Simulation summary

According to SevenNet-l3i5 (machine-learned potential), GePd3Si2Ti2Zr (space group Cm, no. 8) has a G_H of 34.63 GPa, a VRH Young's modulus of 95.74 GPa, a max. Γ phonon freq. (computed cell) of 307.6 cm^-1, a mixing enthalpy with respect to Imm2 Ti3Pd3GeSi2 and Imm2 Zr3Pd3GeSi2 of 12.08 meV per atom, a Poisson's ratio (Hill) of 0.383 and an aggregate compressional wave velocity V_P of 5.275 km s⁻¹.

According to hybrid DFT (HSE06), a (101) film of FIRb (about 8 Å thick (on the ordered crystal's own axes), with Cs for the outermost Rb) has an electron affinity χ of 2.12 eV.

According to DFT-PBEsol, the Y-Rh-Au compound Y2Rh2Au (space group P4/mbm, no. 127) (remark: without LO-TO splitting) has a highest Γ-point phonon frequency of 211 cm^-1.

At the DFT (r2SCAN) level, the (110) face of Zr-Ti-Co-Pd compound ZrTiCoPd (space group P4mm, no. 99) (6.3 Å film) shows a D(E) averaged from about 0.2 eV below to about 0.2 eV above E_F of 0.940 states/eV per atom.

At the DFT-PBEsol level, the (10-10) surface of Hf3Ir2RhAl3 (space group P-62m) (6.2 Å film) shows a workfunction of 3.89 eV.

At the DFT (r2SCAN) level, Sc2Ni3Sn2 (space group Cm) shows a length of lattice vector a of 7.566 Å, a lattice parameter b of 4.363 Å, a c lattice constant of 7.546 Å, a ρ_calc of 7.123 g cm⁻³, a mean nearest-neighbor separation of 2.648 Å and a mean nearest-neighbour (NN) distance of tin for a coordination number of 7 of 2.726 Å.

At the DFT (r2SCAN) level, the Sr-Ga compound SrGa5 (space group P6/mmm, no. 191) shows a D(E) averaged from about 0.2 eV below to about 0.2 eV above E_F of 0.402 states/eV per atom.

According to HSE06+D3, Se2Te (space group R-3m, no. 166) has a length of lattice vector a of 3.913 Å, a c lattice constant of 19.10 Å, a ρ_calc of 5.618 g cm⁻³, a mean nearest-neighbor separation of 2.789 Å and a mean layer spacing of 6.366 Å.

According to DFT (r2SCAN), AsBaF (010) (space group C2/m, no. 12) (6.7 Å film) has a calculated VBM–CBM gap of 0.64 eV.

According to DFT-PBEsol, Cr5Al (space group Cmmm) (remark: doubtful) has a lowest optical-branch frequency at the BZ center (negative for an imaginary mode) of 175.7 cm^-1.

At the DFT-PBEsol level, the (11-20) face of Rh-Co-Ni compound RhCo3Ni2 (space group P3m1, no. 156) (5.1 Å film) shows a calculated VBM–CBM gap of 0.00 eV.

At the hybrid DFT (HSE06) level, AsCa2I (11-20) (space group R-3m, no. 166) (4.3 Å film) shows a calculated VBM–CBM gap of 2.08 eV.

According to DFT-PBEsol, Br3Cl2Cs2In (space group Cm, no. 8) (remark: doubtful: two programs disagree under PBEsol) has a hole effective mass (harmonic mean over directions) of 1.462 m₀.

According to r2SCAN0, FOSc (space group Pnma, no. 62) has a calculated largest E_g near the Fermi energy of 8.066 eV and a calculated energy separation between the highest filled and lowest empty states of 8.066 eV.

According to DFT (r2SCAN), a neutral Al monovacancy (site 8 of 9) in Pt-Cu-Al compound Pt4Cu2Al9 (space group P3m1, no. 156) (45-atom cell) has a D(E) averaged from about 0.4 eV below to about 0.4 eV above E_F of 0.204 states/eV per atom.

At the r2SCAN+SOC level, Mo on the Hf site in hexagonal B2Hf (1 in 8) shows a substitution energy of 2.39 eV.

At the DFT-PBEsol level, Co on the Pt site in L12 Cu3Pt (1 in 8) shows a substitution energy of 1.37 eV.

At the hybrid DFT (HSE06) level, the (10-10) face of Mg-Pd-Ga-Al compound Mg3PdGa2Al3 (space group P-62m, no. 189) (17.8 Å film) shows a workfunction of 4.03 eV.

At the r2SCAN+SOC level, the (110) surface of WMo3 (space group Fm-3m) (8.9 Å film) shows a workfunction of 4.70 eV.

At the DFT (r2SCAN) level, CaMgIn (space group P4/nmm) shows a length of lattice vector a of 4.497 Å, a c lattice constant of 8.270 Å, a ρ_calc of 3.558 g cm⁻³, a mean nearest-neighbor separation of 3.113 Å and a closest atom–atom distance of 3.025 Å.

According to optB88-vdW, the tantalum niobium molybdenum silicide TaNb2Mo2Si10 (space group Fmmm, no. 69) (remark: doubtful: it includes the strain energy of another functional's geometry) has a formation energy from the elements of -0.25 eV/atom.

According to hybrid DFT (HSE06), the lanthanum cobalt nitride La6Co2N (space group C2/m, no. 12) has a D(E) averaged from about 0.2 eV below to about 0.2 eV above E_F of 0.723 states/eV per atom.

At the hybrid DFT (HSE06) level, a neutral Ba interstitial in Ba6HfO8 (space group Fm-3m) (30-atom cell) shows a calculated largest E_g near the Fermi energy of 2.631 eV and a calculated energy separation between the highest filled and lowest empty states of 0.000 eV.

According to r2SCAN0+SOC, Pb4SnGeBr12 (space group C2/m) (remark: doubtful: it includes the strain energy of another functional's geometry) has a mixing enthalpy with respect to R-3m Pb2SnBr6 and R-3m Pb2GeBr6 of -0.851 meV per atom.